According to PBEsol, a single Mg adatom on a MoSe2 monolayer (remark: the same calculation in r2SCAN+rVV10 missed its lab check on metal adatoms) has an atomic adsorption energy with respect to the isolated atom (negative means binding) of -0.433 eV.
According to r2SCAN, a Si dangling bond (backed by three Si) near the interface of SiO2 on Si(001) (0.7 Å into the Si from interface 2, total charge +1, reaction: Si-H → bare Si + H on a nearby anion) (remark: one path at one site in one model; the same calculation in HSE06 missed its lab check) has an E_‡ relative to the neutral passivated site and a separate hole at the Si VBM of 2.44 eV and an E_fin relative to the neutral passivated site and a separate hole at the Si VBM of 2.22 eV.
According to DD-PBE0 on HSE06 geometries, the Ca-Cl pair (Ca_Zr–Cl_O) in baddeleyite (ZrO2) (charge -2, spin 1/2, on the O site with 3 Zr at a mean 2.09 Å, about C1 symmetry, nucleus: Cl with 2 Zr at 2.44 to 2.47 Å, 3 O at 2.62 to 2.78 Å and 1 Ca at 2.66 Å, part of the defect, 2.47 Å from the atom with the most spin) has a ³⁵Cl quadrupole coupling constant of -13.0 MHz and a Voronoi spin population of the atom of 0.013 electrons.
At the r2SCAN level, the F_Mo–N_i pair (with F off-center) in Mo (space group Im-3m) (108-site cell, pair separation 2.30 Å, no common host neighbours, F with 3 and N with 5 Mo neighbours) (remark: not checked against measurements; may include binding to the vacancy beside F; the interaction reaches far, so further shells and periodic images may matter) shows an E_bind (> 0 attractive, < 0 repulsive) of 1.257 eV.
At the rev-vdW-DF2 level, the band of the bend of OH bonded to two Hf and Mo (the higher in wavenumber of 2 such; one mode per cell) at the reacting site before the step O-H* + O-MoO2Cl* → (O)2MoO2* + HCl (earlier: MoO2Cl2 binds at O-H and loses Cl as HCl) on hydroxylated monoclinic HfO2(001), with 7.6 bridging OH per nm² (1.1 nm² cell) (remark: such values missed their lab check in r2SCAN+rVV10) shows a band position (harmonic approximation) of 776 cm^-1.
At the RPBE ΔSCF on r²SCAN+rVV10 geometries level, a surface Ti atom (bonded to 5 N, and to Si of the adsorbate; 0.1 Å below the adsorbate-free surface's top heavy atom; one of 2 alike) beside the adsorbed product of the step Si2Cl6 → SiCl3* + SiCl3* (SiCl3 = trichlorosilyl) on clean (100) surface of TiN (surface concentration Γ = 0.86 nm⁻²) (remark: its lab check passed, but had no case like this; the product may have lower forms) shows a XPS chemical shift of Ti 2p3/2 from the substrate component of -0.01 eV.
At the PBEsol on HSE06 geometries level, interstitial H (charge -1; 4.5 Å into the amorphous SiO2 from the interface; nearest its centre are H at 0.0 Å, Si at 1.5 Å and O at 2.3 Å) in a stack of SiO2/Si0.75Ge0.25(001) strained to Si (remark: atoms' shifts narrowly missed their lab check; one small model of the interface; the alloy is an ordered stand-in) shows an initial-state contribution to the defect-induced Si 2p binding-energy shift of an atom 3.1 Å from the defect's center of -1.29 eV, a defect-induced O 1s XPS binding energy shift in the initial-state approximation for the one atom of the lower-valued of 2 types located 3.1 Å from the center of the defect of -0.76 eV, an average initial-state O 1s BE shift due to the defect for the 2 atoms in the higher-valued of 2 groups 3.1 Å from its center of -0.49 eV, an initial-state contribution to the defect-induced O 1s binding-energy shift of an atom 3.3 Å from the defect's center of -0.72 eV, an initial-state contribution to the defect-induced Si 2p binding-energy shift of an atom 3.5 Å from the defect's center of -0.50 eV and an initial-state contribution to the defect-induced O 1s binding-energy shift of an atom 3.7 Å from the defect's center of -0.39 eV.
According to rev-vdW-DF2, an ordered monolayer of the amine C18H39N (R-NH2 → RNH2*, R = octadecyl) on bare Pt(111) (remark: this kind of calculation missed its lab check) has a SAM packing density with the lowest energy per adsorbate (3.75 vs 4.28 vs 5) of 3.75 molecules/nm².